First-principles data

We ran SOGGA on the (010) surface of Cd4HgS4Se in Cm (8.3 Å film) (remark: doubtful: it includes the strain energy of another functional's geometry) and found that its surface energy σ is 0.35 J/m^2.